Simulation summary

| Compound | Symmetry | System | Theory | E − E_VBM of occupied surface states [eV] | Mean of the two principal surface stresses (tension positive) [N/m] |
|---|---|---|---|---|---|
| C12H8N4S4Zn | C2/c | (100) surface, ending in S over CH | r2SCAN+rVV10 | 0.17 | 0.0 |